DFT results

Formula & Symmetry & System & Method & Result \\
\hline
Hf₄CN & Cmmm & - & DFT (PBEsol) & mean density of states in a window of roughly ±0.2 eV centred on E_F 0.487 states/eV per atom; G_VRH 105.6 GPa; Young's modulus (Voigt–Reuss–Hill average) 268.6 GPa; polycrystalline Poisson's ratio ν (Hill average) 0.272; speed of sound (longitudinal, polycrystalline) 5.056 km/s; transverse sound velocity v_t of the polycrystalline aggregate 2.828 km/s \\
Mg2Y3In & P-3m1 & - & DFT (PBEsol) & mean density of states in a window of roughly ±0.2 eV centred on E_F 0.957 states/eV per atom; G_VRH 29.39 GPa; Young's modulus (Voigt–Reuss–Hill average) 74.13 GPa; second-order elastic constant C11 108.9 GPa; second-order elastic constant C12 31.21 GPa; second-order elastic constant C13 16.33 GPa \\
YNiB₂ (yttrium nickel boride) & Amm2 & at 4 GPa & r2SCAN meta-GGA & mean density of states in a window of roughly ±0.2 eV centred on E_F 0.578 states/eV per atom; avg. Fermi velocity v_F 2.827 10⁵ m/s \\
Rh-Al compound RhAl₃ & Pm-3n & - & TM & mean density of states in a window of roughly ±0.2 eV centred on E_F 0.171 states/eV per atom \\
Zr2Co2Cu & Immm & - & r²SCAN+SOC & mean density of states in a window of roughly ±0.2 eV centred on E_F 0.850 states/eV per atom \\
Sr-Cu-Pb compound SrCuPb & I4₁md & - & AM05 & mean density of states in a window of roughly ±0.2 eV centred on E_F 0.515 states/eV per atom \\
Ru-Cu compound RuCu & I4₁/amd & - & HSE12s+SOC & mean density of states in a window of roughly ±0.2 eV centred on E_F 0.799 states/eV per atom; avg. Fermi velocity v_F 3.772 10⁵ m/s \\
Zr3IrAu2Zn3 & P-62m & on the lattice of Zr3IrNi2Zn3 & HSE06 hybrid DFT & mean density of states in a window of roughly ±0.2 eV centred on E_F 0.340 states/eV per atom \\